Simulation summary

With r2SCAN ΔSCF on r2SCAN+rVV10 geometries, we obtain for a C atom (in C7H5CoO2; bonded to H, 2 C and Co; one of 5 alike) of reacted CoCp(CO)2 (inserted into a surface Si-O bond) on amorphous SiO<sub>2</sub> after drying, with 1.4 free OH/nm² and exposed, strained Si centers (at a coverage of 0.69/nm²) (remark: its lab check passed, but had no case like this; one small patch, and a learned potential made the glass; the surface is metastable, as it has a lower form; other products may be lower) an E<sub>B</sub>(C 1s) (adsorbate-free surface E<sub>vac</sub> = 0, calibrated to one experimental line) of 291.06 eV.